First-principles data

When the reaction O(surface) + 1/2 S2(g) → S(surface) + 1/2 O2(g) on initially bare bixbyite In2O3(111), after replacing 0.6 O per nm² by S (1.78 nm² cell) is calculated with RPBE//r2SCAN+rVV10 (remark: not checked against measurements), the mean reaction energy (from zero up to this coverage) is 0.48 eV. We ran PBE0-D3(BJ) on the gas-phase reaction GeH3(NEtMe) → GeH3(NHMe) + C2H4 (remark: not checked against measurements) and found that its reaction enthalpy at 298 K is 90.4 kJ/mol and its reaction entropy at 298 K and 1 bar is 163 J/(mol K).